Simulation summary

At the PBEsol level, tetragonal Ti₄FeSb₂ (#140) shows a V/N of 17.9 Å^3/atom.
According to r²SCAN+rVV10, against HSE06's band edges, Zn on Si's site in Ag2SiSe3 (Cmc21) has a donor ionization energy ΔED from the conduction band edge of 1.18 eV, an acceptor transition level relative to the valence band maximum of 0.42 eV, a distance of the deepest charge transition level from the closer band edge of 0.42 eV, a defect luminescence band maximum of 0.00 eV and a classical barrier for nonradiative carrier capture of 0.10 eV.
At the r2SCAN level, TbRh2Si2 (I4/mmm) shows a calculated density of 8.59 g/cc, a formation energy with respect to competing phases of -99 meV per atom and a density of states at the Fermi energy of 0.43 per eV per atom.
According to r2SCAN, the (001) face of orthorhombic CaNiAl₄ (#51) (remark: on (001), with the saddle 0.01 eV below the gas) has a NH₃ dissociation barrier starting from the gas-phase molecule at the r2SCAN level of 0.00 eV.